DFT results

crystal & case & theory & remark & d(O–Sc) of the new bond in the product [Å] \\
\hline
5-coordinated surface site of ScF$_3$ (100) & ligand transfer F* + HCOOH → HCOO* + HF, which hands HCOO to a top Sc atom (originally bonded to 5 F), surface unit cell of 1.62 nm² & r2SCAN+rVV10 & the product has a lower form & 2.15 \\